vdW-DF-cx predicts that a (10-10) film of Li3YAs2 (about 11 Å thick (on the ordered crystal's own axes)) has an ionization energy of 3.66 eV.